First-principles data

A surface Si atom (bonded to 3 N, and to C of the adsorbate; 0.5 Å above the adsorbate-free surface's top heavy atom; one of 2 alike) beside reacted InMe3 (split into CH3In (on N) and 2 × CH3 (on Si)) on pristine β-Si3N4(10-10) (0.76 nm⁻² coverage) was studied in r2SCAN+rVV10 (remark: other products may be lower), where its shortest bond length Si-N equals 1.72 Å, its longest bond length Si-N equals 1.76 Å and its bond length Si-C (to the adsorbate) equals 1.85 Å.